crystal	symmetry	theory	result	lab value
double perovskite LiBa₂OsO₆	-	r2SCAN	mass density 7.09 g/cm^3; E_hull (compound itself excluded from the hull) -70 meV atom⁻¹; atomisation energy per atom 5.31 eV atom⁻¹	-
BaSrGeO4	Pnma	r2SCAN	mass density 5.11 g/cm^3; atomisation energy per atom 5.44 eV atom⁻¹	-
Mg₄InGa₇Te₁₆	#1	r2SCAN	mass density 4.94 g/cm^3; atomisation energy per atom 2.93 eV atom⁻¹	-
Zn₂Be₂Se₃S	#5	r2SCAN	mass density 4.57 g/cm^3; E_hull (compound itself excluded from the hull) 36 meV atom⁻¹; atomisation energy per atom 3.56 eV atom⁻¹	-
thortveitite-type lutetium pyrosilicate	-	r2SCAN	mass density 6.24 g/cm^3; E_hull (compound itself excluded from the hull) -20 meV atom⁻¹; atomisation energy per atom 6.93 eV atom⁻¹	density = 6.23 g/cm³ (thortveitite type, monoclinic)
NaGaS₂	#5	r2SCAN+rVV10	mass density 3.06 g/cm^3; atomisation energy per atom 3.71 eV atom⁻¹	-
Sc9Sb3N8	P3m1	r2SCAN	mass density 4.63 g/cm^3; E_hull (compound itself excluded from the hull) 63 meV atom⁻¹; atomisation energy per atom 5.90 eV atom⁻¹; density of states at the Fermi level 0.18 per eV per atom	-
MnSn3O8	Pmmm	r2SCAN+rVV10	mass density 6.60 g/cm^3; E_hull (compound itself excluded from the hull) 53 meV atom⁻¹; atomisation energy per atom 4.99 eV atom⁻¹	-
Sr₁₄Ni₇O₂₇	#71	r2SCAN+U	mass density 5.47 g/cm^3; E_hull (compound itself excluded from the hull) 29 meV atom⁻¹; density of states at the Fermi level 0.45 per eV per atom	-
germanium disulfide	#122	r2SCAN	mass density 1.57 g/cm^3; E_hull (compound itself excluded from the hull) 18 meV atom⁻¹; atomisation energy per atom 3.62 eV atom⁻¹	GeS2 (orthorhombic, Fdd2): density = 3.01 g/cm³; GeS2 (phase not stated): cohesive energy = 3.63 eV per atom (heats of formation)
Ag3AuRu2(SO4)6	P-1	r2SCAN	mass density 4.57 g/cm^3; atomisation energy per atom 4.16 eV atom⁻¹; density of states at the Fermi level 0.13 per eV per atom	-
RbWO₃	#221	r2SCAN+rVV10	mass density 8.50 g/cm^3; E_hull (compound itself excluded from the hull) 44 meV atom⁻¹; atomisation energy per atom 5.85 eV atom⁻¹; density of states at the Fermi level 0.20 per eV per atom	-
B₂ONH	#62	r2SCAN+rVV10	mass density 1.85 g/cm^3; atomisation energy per atom 5.90 eV atom⁻¹	-
NbGaAlGe	I-4m2	r2SCAN	mass density 6.86 g/cm^3; atomisation energy per atom 4.39 eV atom⁻¹; density of states at the Fermi level 0.436 per eV per atom	-
Hf₁₆Ti₆IrAsO₄₈	#65	r2SCAN	mass density 8.17 g/cm^3; E_hull (compound itself excluded from the hull) 73 meV atom⁻¹; atomisation energy per atom 7.23 eV atom⁻¹	-
KSm₃Cu₈Si₆As₂	#123	r2SCAN	mass density 6.37 g/cm^3; density of states at the Fermi level 0.332 per eV per atom	-